According to rMS-RPBEl, substitutional Rh on the Cu site (Rh_Cu) in wurtzite-stannite Cu2MgS4Si (sublattice concentration 1/8) has a theoretical largest energy gap near the Fermi level of 0.989 eV and a theoretical E_LUMO − E_HOMO of 0.773 eV. In experiments on undoped Cu2MgS4Si (orthorhombic, Pmn21), the band gap is 3.2 eV.

According to M05-2X, Br6Cd6Cl11Cs6S in #12 has a theoretical largest energy gap near the Fermi level of 4.769 eV, a theoretical E_LUMO − E_HOMO of 4.769 eV and a maximum site-projected spin moment of 0.541 μB.

At the HSE06 hybrid DFT level, substitutional H on the O site (H_O) in anatase titanium dioxide in #141 (sublattice concentration 1/20) shows a theoretical largest energy gap near the Fermi level of 3.561 eV and a theoretical E_LUMO − E_HOMO of 0.000 eV. Experimentally, undoped TiO2 (anatase, I41/amd) has a band gap of 3.25 eV.

At the DD-r2SCANH level, Ag2SbAlS4 in P1 shows a theoretical largest energy gap near the Fermi level of 1.939 eV and a theoretical E_LUMO − E_HOMO of 1.939 eV.

According to MS0, substitutional manganese on the yttrium site in Y$_3$ScO$_6$ in #148 (8.33% Mn) has a theoretical largest energy gap near the Fermi level of 1.939 eV and a theoretical E_LUMO − E_HOMO of 1.939 eV.

According to DFT (PBEsol), Na2ZrF6 in P-31m has a theoretical largest energy gap near the Fermi level of 7.134 eV and a theoretical E_LUMO − E_HOMO of 7.134 eV.

At the HSE06 hybrid DFT level, P substituting for O (site 1 of 2) in NaMn3O6 in C2/m (1 in 18) shows a theoretical largest energy gap near the Fermi level of 1.031 eV, a theoretical E_LUMO − E_HOMO of 0.740 eV, a total spin moment ms of the cell of 25 μB and a maximum site-projected spin moment of 3.272 μB.

According to HSE06 hybrid DFT, lanthanum copper oxytelluride in #129 has a theoretical largest energy gap near the Fermi level of 2.248 eV and a theoretical E_LUMO − E_HOMO of 2.248 eV. Experiment gives it a band gap of 2.3 eV (ZrCuSiAs type).

At the r2SCANh level, Se substituting for S in Cu3NbS2Te2 in Cmm2 (1 in 8) shows a theoretical largest energy gap near the Fermi level of 1.728 eV and a theoretical E_LUMO − E_HOMO of 1.728 eV.

According to HSE06 hybrid DFT, a neutral Hg vacancy (site 2 of 3) in BeHg3S4 in Cm (32-atom cell) (remark: doubtful: the run may have ended in a false, metastable or unconverged electronic or spin state) has a theoretical largest energy gap near the Fermi level of 1.297 eV and a theoretical E_LUMO − E_HOMO of 0.000 eV.

At the HSE06 hybrid DFT level, Ge substituting for Sb in La3SbO3 in C2/m (25% Ge) (remark: doubtful: a missing or small moment may come from starting with too little spin, or none) shows a theoretical largest energy gap near the Fermi level of 0.686 eV, a total spin moment ms of the cell of 0.000 μB and a maximum site-projected spin moment of 0.000 μB.

According to DFT (PBEsol), substitutional Te on the Se site (Te_Se) (site 2 of 5) in ordered Cd0.5Zn0.5S0.375Se0.625 in #156 (sublattice concentration 1/15) has a theoretical largest energy gap near the Fermi level of 0.496 eV and a theoretical E_LUMO − E_HOMO of 0.496 eV.